DFT results

Ge3SiO8 (space group R-3), (0001) in-plane biaxial strain of -1.2% by rigid-ion Morse (force field) -> cell volume per atom 8.6 A^3/atom
HfTi4CN4 (space group R3m), uniaxial [11-20] strain of +2% by GFN1-xTB (tight binding) -> strain energy per atom 3.427 meV atom⁻¹, applied uniaxial stress (σ > 0 for tension) 5.227 GPa
intermetallic Fe2CoPd (space group P4/mmm), (001) in-plane biaxial strain of -1.5% by EAM (force field) -> cell volume per atom 12.4 A^3/atom
magnesium zinc oxide MgZnO2 (space group P-6m2) by MACE-MPA-0 (machine-learned potential) -> bulk modulus B0 140 GPa
h-BN, +3% uniaxial deformation along [1-100], cell otherwise fixed by rev-vdW-DF2 -> strain energy per atom 20.84 meV atom⁻¹, applied uniaxial stress (σ > 0 for tension) 24.63 GPa
barium strontium titanium oxide Ba3SrTi2O8 (space group Amm2) by PBEsol -> E_form -3.14 eV atom⁻¹
scandium gallium aluminum oxide ScGa2AlO6 (space group R-3), R-3 site ordering, fraction of unlike pairs = 0% by PBEsol -> calculated band gap 3.69 eV
ZnSiN2 (space group P3m1) by PBEsol -> density 4.825 g/cc, ⟨dNN⟩ 1.781 Å, lattice parameter a 3.044 Å, unit cell dimension c 5.210 Å, average Si-site bond length (4 nearest neighbors) 1.820 Å
AlSbP2F2 (space group P2/m) by PET-MAD-S 1.6 (machine-learned potential) -> lowest ω_opt(Γ) (< 0 if imaginary) -104.8 cm-1
hafnium titanium oxide HfTiO4 (space group C2), (001) in-plane biaxial strain of +2% by B3LYP -> calculated minimum vertical band gap 4.894 eV
tungsten molybdenum sulfide WMo2S6 (space group Cm), uniaxial [010] strain of +0.75% by GFN1-xTB (tight binding) (remark: doubtful: it relaxed to a cell whose proportions differ from the given one's by over 8%) -> strain energy per atom 0.485 meV atom⁻¹, applied uniaxial stress (σ > 0 for tension) 1.164 GPa
manganese boride MnB2 (space group P6/mmm), (11-20) in-plane biaxial strain of -2.4% by PBE (remark: not the ground state) -> lowest ω_opt(Γ) (< 0 if imaginary) 379.1 cm-1
Cu2GaBiSe4 (space group I-4) by PBEsol -> E_form -0.27 eV atom⁻¹
lutetium chromium oxide LuCrO3 (space group Pnma), +3% (001) biaxial strain, out-of-plane dimension fixed by PBEsol (remark: not the ground state) -> ⟨dNN⟩ 2.044 Å, shortest Lu nearest-neighbour distance 2.198 Å, distance from lutetium to the furthest atom in its first coordination sphere 2.719 Å
gallium arsenide GaAs (space group P63/mmc) by LDA (VWN)+SOC -> calculated band gap 0.00 eV; vs measured: GaAs (sphalerite, F-43m): band gap = 1.43 eV (at Γ)
intermetallic Ru3Ir (space group Pmm2) by revPBE -> DOS near EF (about ±0.2 eV) 0.858 states/eV per atom
ZrSiO4 (space group F-43m) by PBEsol -> E_form -3.06 eV atom⁻¹; vs measured: ZrSiO4 (zircon, I41/amd): formation enthalpy = -2033.4 kJ/mol
intermetallic PtLi (space group Pm-3m) by PBEsol -> DOS near EF (about ±0.2 eV) 0.350 states/eV per atom, mean Fermi velocity ⟨vF⟩ 9.902 10⁵ m/s
sodium silver oxide NaAgO (space group I4/mmm) by LDA -> directionally averaged hole effective mass (harmonic mean) 2.422 mₑ
vanadium tin germanide V2SnGe (space group Pmmm), under 4 GPa by PET-OMat-S (machine-learned potential) -> cell volume per atom 15.9 A^3/atom
TeTiO4 (space group Cmmm) by SevenNet-l3i5 (machine-learned potential) -> Hill-averaged shear modulus GH 77.23 GPa, aggregate Young's modulus Y (VRH) 199.3 GPa
zirconium titanium oxide ZrTiO4 (space group P-4m2) by r2SCAN -> lattice parameter a 3.495 Å, unit cell dimension c 5.198 Å, density 5.310 g/cc, ⟨dNN⟩ 1.987 Å, shortest Zr nearest-neighbour distance 2.016 Å, distance from zirconium to the furthest atom in its first coordination sphere 2.016 Å; vs measured: ZrTiO4 (orthorhombic, Pbcn): density = 5.15 g/cm³ (theoretical density from unit cell)
Ca2SbTaO6 (space group I4/m) by MACE-MPA-0 (machine-learned potential) (remark: without LO-TO splitting) -> maximum zone-center phonon frequency (no LO-TO splitting) 771 cm-1
magnesium lanthanum yttrium oxide MgLaYO4 (space group I4mm), lattice fixed to that of MgLaScO4 by LDA -> me* 0.51 mₑ